formula & symmetry & system & method & remark & result \\
\hline
Ca$_{5}$BaO$_{6}$ & C2/m & +3% (001) biaxial strain, out-of-plane dimension fixed & DFT-PBEsol & doubtful: two programs disagree under PBEsol & strain energy 18.53 meV atom⁻¹ \\
GaAl3P4 & Pmm2 & +1.5% biaxial strain in the (100) plane, other dimensions held & GFN1-xTB (tight binding) & - & strain energy 4.571 meV atom⁻¹; mean biaxial stress (tension positive) 2.254 GPa \\
Ti$_{4}$CaSrO$_{10}$ & P1 & -1% (100) biaxial strain & rigid-ion Morse (force field) & - & strain energy 1.954 meV atom⁻¹; mean biaxial stress (tension positive) -2.402 GPa \\
ZnAuNi$_{2}$ & I4/mmm & -2.25% (001) biaxial strain, out-of-plane dimension fixed & DFT (r2SCAN) & doubtful & strain energy 16.33 meV atom⁻¹ \\
Al$_{2}$Mn$_{3}$PdZr$_{2}$ & P3m1 & -1.6% (10-10) biaxial strain & DFT (r2SCAN) & doubtful & strain energy 5.708 meV atom⁻¹; mean biaxial stress (tension positive) -3.306 GPa \\
TiSe$_{5}$ & Cmcm & +2.4% (010) biaxial strain & PET-MAD-S 1.6+D3(BJ) (machine-learned potential) & - & strain energy 9.416 meV atom⁻¹; mean biaxial stress (tension positive) 2.528 GPa \\
Ti2V2CN3 & Cmmm & +3.6% uniaxial strain along [001], other dimensions held & DFT (r2SCAN) & doubtful & strain energy 18.93 meV atom⁻¹ \\
LaYO3 & Imma & +1% biaxial strain in the (100) plane & PET-OMat-S (machine-learned potential) & - & strain energy 2.480 meV atom⁻¹; mean biaxial stress (tension positive) 2.497 GPa \\